{"formula": "monoclinic O2Zr", "sg": "#14", "case": "magnesium at the zirconium position, net spin 0 μB at charge 0 and 1 μB at charge -1", "xc": "r²SCAN", "remark": "one charge is never the lowest (negative U); from an extrapolated curve; such values missed their lab check", "structural relaxation energy of the q = 0 state from the atomic positions of the q = -1 state [eV]": 1.94, "structural relaxation energy of the q = -1 state from the atomic positions of the q = 0 state [eV]": 3.77}
{"formula": "wurtzite GaN", "case": "complex formed by a gallium self-interstitial and phosphorus at the nitrogen position, net spin 0 μB at charge +3 and 1 μB at charge +2, in a metastable form at charge +2", "xc": "HSE06", "remark": "one charge is never the lowest (negative U); such values missed their lab check", "structural relaxation energy of the q = +3 state from the atomic positions of the q = +2 state [eV]": 0.69, "electron–phonon coupling strength (Huang–Rhys factor) in charge state +3, from the geometry of charge state +2": 17, "effective mode energy in charge state +3, one-dimensional +3/+2 configuration coordinate [meV]": 36, "structural relaxation energy of the q = +2 state from the atomic positions of the q = +3 state [eV]": 0.58, "electron–phonon coupling strength (Huang–Rhys factor) in charge state +2, from the geometry of charge state +3": 15, "effective mode energy in charge state +2, one-dimensional +3/+2 configuration coordinate [meV]": 33}
{"formula": "w-AlN", "case": "palladium at the aluminum position, net spin 2 μB at charge -1 and 1 μB at charge -2", "xc": "DD-r2SCAN", "remark": "such values missed their lab check", "structural relaxation energy of the q = -1 state from the atomic positions of the q = -2 state [eV]": 0.68, "electron–phonon coupling strength (Huang–Rhys factor) in charge state -1, from the geometry of charge state -2": 13, "effective mode energy in charge state -1, one-dimensional -1/-2 configuration coordinate [meV]": 45, "structural relaxation energy of the q = -2 state from the atomic positions of the q = -1 state [eV]": 0.66, "electron–phonon coupling strength (Huang–Rhys factor) in charge state -2, from the geometry of charge state -1": 13, "effective mode energy in charge state -2, one-dimensional -1/-2 configuration coordinate [meV]": 41}
{"formula": "bixbyite In2O3", "sg": "#206", "case": "complex formed by a missing indium atom and gallium at the indium position, on the In site with 6 O neighbours at a mean 2.19 Å and the In site with 6 O neighbours at a mean 2.19 Å, net spin 0 μB at charge -1 and 1 μB at charge -2, in a metastable form at charge -1", "xc": "r²SCAN", "remark": "a lower electronic state was found; one charge is never the lowest (negative U); such values missed their lab check", "structural relaxation energy of the q = -1 state from the atomic positions of the q = -2 state [eV]": 1.21}